Calculations on Au₃NbTe₄ [P4̄3m] with r²SCAN+rVV10 yield an E_f of -0.24 eV/atom. With r²SCAN+rVV10, we obtain for KGaGeAs₂ [R3m] a calculated energy band gap of 0.38 eV. Calculations on CaB₂O₄(I) with r2SCAN yield a crystal density of 2.71 g cm⁻³, an energy relative to the most stable decomposition products of 22 meV/atom and a cohesive energy of the solid of 6.60 eV/atom. In the lab, it shows a density of 2.7 g/cm³ (orthorhombic). With vdW-DF-cx, we obtain for ReSeS [P1̄] a net spin moment of 0.00 μ_B/atom. With r²SCAN+rVV10, we obtain for ZnInAlS4 [Imma] an E_f of -1.00 eV/atom. With r²SCAN, quasi-harmonic to first order, we obtain for Os7RhSi8 [R3] a mean linear thermal expansion coefficient at 300 K from r2SCAN of 4.1 ×10⁻⁶ K⁻¹, a linear thermal expansivity α averaged from 300 K to 1000 K using the r2SCAN meta-GGA of 4.4 ×10⁻⁶ K⁻¹, a r2SCAN Grüneisen parameter γ at 300 K of 0.92 and an isochoric temperature derivative of pressure at 300 K from r2SCAN of 2.51 MPa/K. Calculations on CaPt2AuB [P4/nmm] with r2SCAN yield a plasma energy ħω_p (r2SCAN) of 3.50 eV, an electrical resistivity of a square nanowire 8 nm wide at 300 K (r2SCAN) of 31.9 μΩ·cm, an electrical resistivity due to phonon scattering at 77 K, calculated with Ziman's formula and the r2SCAN functional of 4.13 μΩ·cm, a Drude relaxation time at 300 K of 16.4 fs, a r2SCAN relative temperature coefficient of the electron-phonon resistivity, d(ln ρ)/dT, at 300 K of 0.391 % per K and a ratio of the largest to the smallest principal resistivity calculated with r2SCAN of 2.11. With r2SCAN, we obtain for TiPdPb [P-4m2] an atomic volume of 20.5 Å³ per atom.